First-principles data

crystal	symmetry	case	functional	theoretical smallest direct gap [eV]
trigonal lanthanum yttrium lutetium oxide La$_2$YLuO$_6$	P3m1, trigonal	ε$_{biax}$ = -1.5% in the (0001) plane	B3LYP	6.280